DFT results

| formula | space group | case | functional | remark | result |
|---|---|---|---|---|---|
| Hf1 S3 Se3 Ti2 | Cm | - | r2SCAN+D3(BJ) | - | E$_{f}$ -1.53 eV atom⁻¹ |
| Cd3 Ga2 Hf1 O8 | P1 | silver substituting for cadmium ($\mathrm{Ag_{Cd}}$) (site 3 of 3), 1 in every 6 substituted | HSE06 | doubtful | calculated largest gap near E$_{F}$ 1.382 eV |
| Ba1 La3 | P4/mmm | (110)-oriented surface, 10.5-Å-thick slab | r2SCAN | - | E$_{surf}$ 0.56 J m⁻² |
| Ta1 Ti3 W4 | Cmm2 | (100)-oriented surface, 7.9-Å-thick slab | optB88-vdW | - | WF 3.89 eV |
| Pt4 Rh1 V5 | P4/mmm | zinc substituting for platinum ($\mathrm{Zn_{Pt}}$) (site 1 of 2), x_Zn = 25% | r2SCAN+SOC | - | mean density of states in a window of roughly ±0.4 eV centred on E$_{F}$ 0.787 states/eV per atom |
| double perovskite Ca2FeOsO6 | P21/c | - | HISS | doubtful: the run may have ended in a false, metastable or unconverged electronic or spin state | net magnetization 0.60 μ_B/atom |
| Al1 Ba2 Ge4 Mg3 | P$\bar{4}$m2 | arsenic substituting for germanium ($\mathrm{As_{Ge}}$) (site 1 of 3), x_As = 25% | HSE06 | - | mean density of states in a window of roughly ±0.4 eV centred on E$_{F}$ 0.188 states/eV per atom |
| Ba2 Ga3 Si1 | Fmmm | - | GAM | - | mean density of states in a window of roughly ±0.4 eV centred on E$_{F}$ 0.569 states/eV per atom |
| Al1 Co3 Ti2 | P4/mmm | neutral vacancy on the cobalt sublattice ($\mathrm{V_{Co}}$) (next to 4 Al and 4 Ti), periodic cell with 24 atoms | r2SCAN | - | average outward relaxation of the first-neighbor shell around the defect -0.032 Å; largest atomic shift in the host crystal 0.097 Å |
| Cr2 Ti1 | Fd$\bar{3}$m | - | LDA | - | mean density of states in a window of roughly ±0.4 eV centred on E$_{F}$ 0.697 states/eV per atom |
| O1 Zr2 | P$\bar{3}$m1 | (11$\bar{2}$0)-oriented surface, 4.9-Å-thick slab | r2SCAN+rVV10 | - | E$_{surf}$ 2.06 J m⁻² |
| Ga1 Ge1 N2 Ti4 | P$\bar{6}$m2 | - | PET-OMAD-S (machine-learned potential) | - | E$_{f}$ -1.37 eV atom⁻¹ |
| Hf2 N6 Y1 Zr3 | C2/m | (100)-oriented surface, 20.6-Å-thick slab | r2SCAN | - | average nearest-neighbor distance ⟨d$_{NN}$⟩ 2.237 Å; vertical distance between the film's topmost and bottommost nuclei 18.58 Å; minimum distance between any two atoms 2.101 Å |
| In3 Se2 | Fdd2 | - | PBEsol | - | unit-cell parameter a 12.13 Å; cell parameter along the b axis 13.18 Å; c-axis lattice parameter 6.264 Å |
| ordered Ge$_{0.75}$Si$_{0.25}$ | Cmcm | - | r2SCANh+SOC | - | calculated largest gap near E$_{F}$ 0.860 eV; calculated energy separation between the highest filled and lowest empty states 0.860 eV |
| Te1 Zr1 | - | (110) surface slab, approximately 10 Å thick, with S on the outermost Te sites | HSE06 | - | calculated energy band gap 0.00 eV |
| ordered Rb$_{0.5}$Li$_{0.5}$Cl | Cmcm | - | HSE06 | - | calculated energy band gap 6.52 eV |
| Ca4 Cu3 Zn1 | Pmm2 | neutral vacancy on the zinc sublattice ($\mathrm{V_{Zn}}$), periodic cell with 32 atoms | HSEsol | - | mean density of states in a window of roughly ±0.4 eV centred on E$_{F}$ 0.508 states/eV per atom |
| Bi4 Ti1 | P4/mcc | (101)-oriented surface, 8.9-Å-thick slab | vdW-DF3-opt1 | - | WF 4.31 eV |
| Co3 Ir2 Ni1 Pd2 Si4 | Fmm2 | - | PBEsol | - | calculated energy band gap 0.00 eV |
| Ni4 P2 Ti1 | P4$_{2}$/mnm | (001)-oriented surface, 5.3-Å-thick slab | PET-OMat-S (machine-learned potential) | - | E$_{surf}$ 1.90 J m⁻² |
| Al3 Pd4 Zr1 | R$\bar{3}$m | - | HISS | doubtful: it relaxed to a cell whose proportions differ from the given one's by over 8% | mean density of states in a window of roughly ±0.4 eV centred on E$_{F}$ 0.355 states/eV per atom |
| Nb1 S6 Sn2 | C2/m | lead substituting for tin ($\mathrm{Pb_{Sn}}$), 1 in every 12 substituted | rVV10 | doubtful: the cells may differ in a second way, such as a distortion that only some of them made, so their differences needn't come from the stated change | mean density of states in a window of roughly ±0.4 eV centred on E$_{F}$ 0.252 states/eV per atom |
| ordered Rh$_{4}$Ni$_{3}$Sn$_{0.5}$Ge$_{0.5}$ | Cmmm | - | r2SCAN | doubtful | E$_{f}$ -0.08 eV atom⁻¹ |